Crystal	Symmetry	System	Method	Result
GaB5N3As3	Cm	-	GFN1-xTB (tight binding)	DOS within ~0.4 eV of EF 0.079 states/eV per atom
CoPt2Pd5	I4/mmm	spins alternating (001) planes	r²SCAN	DOS within ~0.4 eV of EF 1.248 states/eV per atom; maximum local spin moment 2.366 μB